DFT results

1. pristine TiN(100), reaction RuO4 → RuO3* + O* at a full inhibitor layer of (dimethylamino)dimethyl(octyl)silane (bound by SiMe2(nOct)(NMe2) → SiC12H28N* + ½ H2; 1.1 per nm²), less one molecule per cell,, cell footprint 1.78 nm², gas pressure set to 10 Pa: transition-state theory on r²SCAN+rVV10 (remark: not checked against measurements; from a constrained structure, not a true saddle; its electronic state is in doubt; no saddle was found; with estimated vibrations) log10 of the reactive uptake coefficient at 250 °C 0.0